Calculated properties

When S2Sc2Se in Immm, #71 is calculated with HSE06+D3, the average volume per atom is 21.6 Å³/atom. When zircon-type LuO4V in I41/amd, #141 is calculated with r2SCANh, the magnetic moment per atom is 0.00 Bohr magnetons per atom. When scandium indium oxide (Sc3InO) in Pm-3m, #221 is calculated with r2SCAN, for the best-conducting or the mean polarisation, the photon energy at which the imaginary part of the interband dielectric function reaches 1 (highest-conductivity polarization or polarization average) is 0.43 eV. When AlSbTeZn in Pmn21, #31 is calculated with r2SCANh, the magnetic moment per atom is 0.00 Bohr magnetons per atom.